Crystal, Symmetry, System, Theory, Remark, Substitutional energy [eV]
monoclinic Ba2Bi2Zn, C2/c, "Sb substituting for Zn, substituted fraction x = 1/6", r2SCAN+D3(BJ), -, 1.58
tetragonal HgMgP4Si2, I-4, "In substituting for Mg, substituted fraction x = 1/8", PBEsol, doubtful, 1.61
cubic Mo3Ni, Pm-3n, "Co substituting for Ni, substituted fraction x = 1/8", optPBE-vdW, doubtful: it includes the strain energy of another functional's geometry, 0.15
monoclinic Cl2H4O2Sr, C2/c, "Br substituting for Cl, substituted fraction x = 1/8", r2SCAN+D3(BJ), -, 0.46
monoclinic As3Ga7P4, Cm, "Ge substituting for As (site 2 of 3), substituted fraction x = 1/9", HSE06, doubtful: it includes the strain energy of another functional's geometry, 1.77
monoclinic Ag2Ga9Mg3, C2/m, "Pb substituting for Ag, substituted fraction x = 1/4", r2SCAN+SOC, doubtful: it includes the strain energy of another functional's geometry, 1.53
α-Bi, -, "substitutional Sn atom, substituted fraction x = 1/32", PET-MAD-S 1.6 (machine-learned potential), -, 0.28
triclinic SeTi3, P1, "Te substituting for Se, substituted fraction x = 1/8", r2SCAN, -, 1.32
orthorhombic Nb2S8TaW, Pmm2, "O substituting for S (next to 1 Nb and 2 Ta), substituted fraction x = 1/16", r2SCAN+D3(BJ), -, -1.79
monoclinic Cd4MgS8Zn3, Pm, "Hg substituting for Cd (site 3 of 4), substituted fraction x = 1/8", PBEsol, -, 0.92
monoclinic Si11Sn, Pm, "B substituting for Si (site 6 of 11), substituted fraction x = 1/22", TPSS, doubtful: it includes the strain energy of another functional's geometry, 0.87
tetragonal CrGa2Pt9, P4/mmm, "Cd substituting for Ga, substituted fraction x = 1/8", r2SCAN, -, 0.78
NpOs2Si2, I4/mmm, "Pt substituting for Os, 1 in 10", MACE-MPA-0 (machine-learned potential), -, -0.86
hexagonal Ge2Mn3Sn, P6/mmm, "Cd substituting for Sn, substituted fraction x = 1/6", r2SCAN, -, 0.85
tetragonal Co8Si, I4/mmm, "Fe substituting for Co (next to 11 Co and 1 Si), substituted fraction x = 1/24", r2SCAN+rVV10, doubtful: it includes the strain energy of another functional's geometry, -0.04
monoclinic Ge4Mo3Si4Ta, Pm, "Al substituting for Si (next to 3 Ge, 3 Mo, 2 Si and 2 Ta), substituted fraction x = 1/8", HSE06, -, 0.71
L21 AlNbRu2, -, "Zr substituting for Nb, substituted fraction x = 1/8", PBEsol, -, -0.29
cubic La3Sb, Pm-3m, "Si substituting for Sb, substituted fraction x = 1/8", PBEsol, -, 1.32
tetragonal As4Cd2SiSn, I-4, "Ga substituting for Sn, substituted fraction x = 1/4", HSE06, doubtful: it includes the strain energy of another functional's geometry, 0.32
orthorhombic CdMgO4Zn2, Cmmm, "N substituting for O (next to 2 Cd, 2 Mg and 2 Zn), substituted fraction x = 1/16", PBEsol, -, 4.88
B6P5As, Cm, "Se substituting for P (site 2 of 5), 1 in 10", HSE06, doubtful: it includes the strain energy of another functional's geometry, 2.61
orthorhombic Ir2Ta, Pnma, "Nb substituting for Ta, substituted fraction x = 1/8", r2SCAN, -, 0.23
ZrSnS2Se2, P-1, "Ga substituting for Sn, 1 in 4", LDA, doubtful: it includes the strain energy of another functional's geometry, 0.39
monoclinic As2Te3, -, "Al substituting for As (3-fold site), substituted fraction x = 1/12", MACE-MPA-0+D3(BJ) (machine-learned potential), -, -0.52